Simulation summary

clean (010) surface of β-Ga2O3, C atom (in C2H5S; bonded to 3 H and C) of reacted EtSH (split into C2H5S (on Ga) and H (on O)), coverage 0.73 per nm²
functional: HSE06 ΔSCF on r2SCAN+rVV10 geometries
remark: its lab check passed, but had no case like this; the surface is metastable, as it has a lower form; other products may be lower
C 1s XPS binding energy referred to the vacuum level of the surface before adsorption and calibrated to a single measured peak: 290.69 eV

clean rutile-GeO2(110) slab, surface Ge atom (bonded to 5 O; 1.5 Å below the surface's top heavy atom; one of 6 alike)
functional: r2SCAN ΔSCF on r2SCAN+rVV10 geometries
remark: its lab check passed, but had no case like this; a 3p hole stands in for the 3d one; less sure, as electrons probably drifted into a level that the hole pulls down
vacuum-referenced Ge 3d5/2 core-level binding energy calibrated against one experimental peak: 39.19 eV
Ge 3d5/2 core-level shift with respect to the substrate line: 0.66 eV
core-hole screening contribution to the Ge 3d5/2 BE shift relative to the substrate signal: 0.18 eV

amorphous Al2O3 surface with OH groups at a density of 7.2 nm⁻², following the adsorption step Ru(DMBD)(CO)3 → Ru(DMBD)(CO)2* + CO, reaction Ru(dmbd)(CO)2* + H2 → Ru(dmbd)(CO)(H2)* + CO (with the co-reactant's H-H bond parted), 1.11 nm² cell, gas at 10 Pa
functional: transition-state theory on optB88-vdW//r2SCAN+rVV10
remark: not checked against measurements; one patch of a glass that a learned potential made; the slab has a lower form; with estimated vibrations
log10(r_net / s⁻¹) per site at 150 °C, competing reactions neglected: -17.0
log10(r_net / s⁻¹) per site at 250 °C, competing reactions neglected: -13.3
log10(r_net / s⁻¹) per site at 350 °C, competing reactions neglected: -10.7
log10(r_net / s⁻¹) per site at 450 °C, competing reactions neglected: -8.9

gas-phase ligand-exchange intermediate (reactants Rh(CH2CHCH2)(CO)2 + BH3, products RhH(CO)2 + BH2CH2CHCH2), singlet, with both the old and the new bonds
functional: ωB97X-D3(BJ)
length of the Rh–C bond that is cleaved in the reaction: 2.32 Å
Mayer bond order of the Rh–C bond broken in the reaction: 0.78
length of the B–H bond that is cleaved in the reaction: 1.34 Å
Mayer bond order of the B–H bond broken in the reaction: 0.55
d(Rh–H) for the bond formed by the reaction: 1.79 Å
Mayer bond order of the Rh–H bond formed in the reaction: 0.38

(101) surface of α-cristobalite SiO2 with 4.9 F/nm², etch step (*O)SiF3 + F2(g) → *OF + SiF4(g) (F2 breaking the last Si-O back bond; once the site has reacted with 2 HF), 1.63 nm² cell
functional: rev-vdW-DF2//r2SCAN+rVV10
remark: not checked against measurements
adsorption energy of the reactant in the initial state, negative when bound: -0.09 eV
energy of reaction between the separated reactants and the separated products: -1.08 eV

gas-phase reaction Zr(OMe)3(OiPr) → Zr(OMe)2(OiPr) + OMe
functional: a collision-limit estimate on PBE0-D3(BJ)
remark: not checked against measurements
log10 of the upper limit to the high-pressure-limit rate constant (s⁻¹) at 200 °C: -29.8
log10 of the upper limit to the high-pressure-limit rate constant (s⁻¹) at 300 °C: -21.1
log10 of the upper limit to the high-pressure-limit rate constant (s⁻¹) at 400 °C: -15.0

the first intermediate in the aqueous cleavage of the Si-O bond of SiF3-OSi(OH)3 (a cluster model of SiO2) by H2SO4, 3 further explicit waters, etchant at 1 mol/L, its parts already together, associative path; at this point: adduct
functional: ωB97M-V/SMD//B3LYP-D4
Si-O Wiberg bond order (bond to the leaving group): 0.68
central Si atomic charge (IAO): 2.06 e
IAO charge on the leaving O: -1.02 e

aqueous cleavage of the Sn-O bond of Sn(OH)3-OZn(OH)(H2O)2 (a cluster model of an oxide of In, Ga, Zn or Sn, such as IGZO or ITO) by acid hydrolysis with H3O⁺, 3 further explicit waters, etchant at 1 mol/L, hydrolysis
functional: LC-ωPBE-D3(BJ)/SMD//B3LYP-D4
remark: this method missed its lab check; includes the metal's uptake of water; the metal may hold too few waters; forms with a further bridge, which can be much lower, were left out
ΔG of the reactant complex vs. separated reactants (25 °C): -109.1 kJ/mol
free energy barrier to Sn–O bond breaking measured from the isolated reactants at 25 °C: -36.0 kJ/mol
Gibbs free energy of the product complex relative to the separated reactants at 25 °C: -86.8 kJ/mol

CH2CHCCH(ads) on Ru(10-11)
functional: r2SCAN+rVV10//rev-vdW-DF2
remark: the same calculation in rev-vdW-DF2 missed its lab check
adsorption energy ΔE_ads (exothermic negative): -4.65 eV
formation energy relative to CH4(g) and H2(g): 2.98 eV

adlayer of atomic Cl on Ru/Si-terminated CsCl-type RuSi(110), 0.97 nm² cell
functional: rev-vdW-DF2
eΦ at an adsorbate coverage of 8.2 per nm²: 6.13 eV
mean net charge per adsorbate from Bader analysis, coverage 8.2 per nm²: -0.56 e
eΦ at an adsorbate coverage of 9.3 per nm²: 5.95 eV
mean net charge per adsorbate from Bader analysis, coverage 9.3 per nm²: -0.56 e
eΦ at an adsorbate coverage of 10.3 per nm²: 5.96 eV
mean net charge per adsorbate from Bader analysis, coverage 10.3 per nm²: -0.56 e

gas-phase dissociative ionization e⁻ + GaBr3(PMe3) → GaBr3⁺ + PMe3 + 2 e⁻
functional: ωB97M-V//ωB97X-D3(BJ)
remark: not checked against measurements
thermochemical threshold E_th(0 K): 11.88 eV

unsupported (011) nanosheet comprising 8 cationic layers of orthorhombic Pca21-HfO2, polar axis c, at -1.5% biaxial strain, with 1 × (OH⁻ added on the positive face and H⁺ added on the negative face) per 36 Å² cell
functional: r2SCAN+rVV10
remark: not checked against measurements
average M–O_2c bond length on the positive polar face: 1.97 Å
average Bader charge of O_2c on the P+ surface: -1.25 e
average M–O_3c bond length on the positive polar face: 2.08 Å
average Bader charge of O_3c on the P+ surface: -1.29 e
average cation–OH bond length for 1-fold coordinated OH on the positive polar surface: 1.95 Å
mean Bader charge of OH ligands bound to 1 cation on the face at the positive end of the polarization: -0.64 e

amorphous 1:1:2 indium-gallium-zinc oxide, O atom (bonded to 3 In and 1 Zn; 3.59 Å from the defect) at interstitial H (charge +1; as a hydroxyl; nearest metals Ga at 2.3 Å, Zn at 2.4 Å, Ga at 2.7 Å, Zn at 2.9 Å and Ga at 3.6 Å)
functional: LAK on r2SCAN geometries
remark: such values missed their lab check; a learned potential made the glass
electric quadrupole coupling constant C_Q of the O-17 nucleus: 2.78 MHz

monoclinic ZnGaInO4 (P2/m), defect pair of W at the In position and a Ga vacancy, Ga and Zn ordered in rows, charge +2, spin 1, on the In site with 6 O at a mean 2.19 Å, about C1 symmetry, nucleus: O with 1 Ga at 1.88 Å and 1 Zn at 1.98 Å, 3.6 Å from the atom with the most spin
functional: r2SCAN on HSE06 geometries
remark: in a test radical the isotropic part was over 25% off the all-electron value
isotropic ¹⁷O HFCC: -44.7 MHz
electron–nuclear dipolar coupling constant T for ¹⁷O (A∥ = A_iso + 2T): -54.1 MHz

4H-SiC (P63mc), interstitial O next to interstitial O, 4H polytype, charge +1, spin 1/2, about Cs symmetry, nucleus: Si with 2 O at 1.58 to 1.70 Å and 2 C at 1.78 Å, 2.61 Å from the atom with the most spin
functional: PBEsol on HSE06 geometries
remark: this charge is never the stable one; the isotropic part lacks core polarization
A_iso(²⁹Si): -19.3 MHz
anisotropic HF interaction constant b for ²⁹Si (defined by A∥ = a + 2b): -5.97 MHz

dissociative attachment process e + AlF3(C2H4) → F + AlF2(C2H4)⁻ in the gas phase
functional: r2SCAN-D4//ωB97X-D3(BJ)
remark: not checked against measurements
thermochemical threshold E_th(0 K): 4.41 eV